Calculated properties

compound	space group	system	method	remark	formation energy per atom [eV per atom]
ZnAl4HfN6	Cm	-	PBEsol	-	-1.3
CdMg2ZnS3Se	Cm	-	r²SCAN+rVV10	-	-1.2
InGaAl2P3As	Ima2	-	PBEsol	doubtful: it includes the strain energy of another functional's geometry	-0.4
wolframite indium tantalate	-	-	SevenNet-l3i5 (machine-learned potential)	-	-2.4
Ge<sub>3</sub>As<sub>4</sub>	P-43m	-	r2SCAN	-	0.0
1T-hafnium diselenide	-	two-dimensional structure, number of layers: 1	MACE-MPA-0+D3(BJ) (machine-learned potential)	-	-1.3
tungsten zirconium telluride (WZrTe<sub>4</sub>)	Pmn2<sub>1</sub>	-	SevenNet-0 (machine-learned potential)	doubtful: it includes the strain energy of another functional's geometry	-0.4
AlInTeSe	-	two-dimensional structure	r2SCAN	-	-0.6
CoPtGeSi	Pmc21	-	MACE-MPA-0 (machine-learned potential)	-	-0.5
GeBiSbTe4	P2/m, No. 10	2D form, 1L	LDA	doubtful: it includes the strain energy of another functional's geometry	-0.1
ilmenite sodium bismuthate	-	-	r2SCAN	-	-1.3
Mg<sub>3</sub>Zn<sub>3</sub>S<sub>2</sub>Se<sub>3</sub>Te	Pm	-	r2SCAN	-	-1.1
bismuth oxytelluride	I4/mmm	-	PBE	-	-0.9
Sn-Au-Ag-In compound Sn<sub>2</sub>AuAg<sub>4</sub>In<sub>5</sub>	Cm	-	PET-MAD-S 1.6 (machine-learned potential)	-	0.0
rubidium palladium carbide (Rb<sub>2</sub>PdC<sub>2</sub>)	P-3m1	-	PBEsol	-	0.1
PtNiSiGe	P2<sub>1</sub>	-	r2SCAN	-	-0.5